Computed values

We ran r2SCAN shifted to the HSE06 gap+SOC on Pb2(OH)2BrCl (Cm, #8) and found that its E_onset (direct absorption, α = 1/μm) is 3.25 eV, its theoretical onset–gap separation (E_onset − E_gap) is 0.04 eV, its E_onset (direct absorption, α = 10/μm) is 4.00 eV, its 589 nm absorption coefficient due to k-conserving transitions is 0.00 per μm and its ideal solar cell efficiency for a 0.5 μm thick absorber with direct absorption only is 2.4 %.